Calculated properties

r2SCAN+rVV10 gives K2Rb3AuO2Te (Pmm2) (remark: doubtful: it includes the strain energy of another functional's geometry) an enthalpy of mixing ΔH_mix from the P4/mmm end members K₅AuO₂Te and Rb₅AuO₂Te of 9.118 meV per atom.
OFR2 gives tetragonal K₃Rb₂AuO₂Te (P4̄m2) an enthalpy of mixing ΔH_mix from the P4/mmm end members K₅AuO₂Te and Rb₅AuO₂Te of 10.27 meV per atom.